Pmc21 MgZnO₂ doped with 1.3×10^21 cm^-3 W on Zn sites (6.25% substitution), ordered alloy, periodic array of neutral dopants, at the undoped r2SCAN lattice, site symmetry 1 / DFT (r2SCAN) (remark: not checked against measurements; another form is close in energy, and other methods may prefer it) / mean nearest-neighbor distance of W 2.024 Å / shortest nearest-neighbor distance of W 1.815 Å / longest nearest-neighbor distance of W 2.180 Å / displacement of W from the lattice site 0.44 Å / magnetic moment per dopant 2 μB / mean nearest-neighbor distance of the replaced atom in the undoped host 1.982 Å